Crystal; System; Method; Remark; Result
α-cristobalite SiO2(101) with 4.9 single silanols per nm²; "reaction O-TaCl4* + AlHMe2 → O-TaHCl3* + AlMe2Cl (ligand swap with a co-reactant; following O-H* + TaCl5 → O-TaCl4* + HCl; the grafted Ta is bonded to one O and one OH of the surface), 1.63 nm² cell"; rev-vdW-DF2//r2SCAN+rVV10; "not checked against measurements; that state lies past the path's highest saddle"; adsorption energy before reaction (negative if bound) -1.32 eV
fluorinated m-HfO2(-111) with 18.3 F/nm²; ligand transfer F* + SiH4 → H* + SiH3F, which hands H to a top Hf atom (originally bonded to 5 F and 3 O), 1.31 nm² cell; ωB97M-V//r2SCAN+rVV10; "not checked against measurements; the starting site has a lower form; the surface is metastable, as it has a lower form"; "adsorption energy before reaction (negative if bound) -0.32 eV; ΔE from separated reactants to adsorbed products, prior to desorption 0.74 eV; overall reaction energy for the lowest-energy surface structure found, separated reactants to separated products 0.74 eV"
Si(111) terminated with one Cl per outermost Si atom; etch step (*Si)3SiCl + H(g) → (*Si)2SiHCl + *Si• (H• breaking the Si-Si back bond), 1.15 nm² cell; HSE06-D3(BJ)//r2SCAN+rVV10 with a CCSD(T) cluster correction; not checked against measurements; "adsorption energy before reaction (negative if bound) -0.01 eV; energy change from the separated reactants to the product -0.46 eV"
H-saturated Ge(100)-(2×1) dimer surface, one H per dimer atom; reaction Ge-H* + Ti(NMe2)4 → Ge-NMe2* + TiH(NMe2)3 (ligand's swap with surface hydrogen), 1.28 nm² cell; r2SCAN+rVV10; not checked against measurements; "adsorption energy before reaction (negative if bound) -0.65 eV; reaction energy ΔE, separated reactants → separated products 0.85 eV; energy of the adsorbed products relative to the separated reactants, before desorption 0.14 eV; product desorption energy 0.71 eV"